Calculated properties

a La₀.₈Zn₀.₂O₁.₄/GaN gate stack was studied in dielectric-dependent PBE0 (remark: a learned potential made the glass), where its calculated insulator band gap equals 4.823 eV.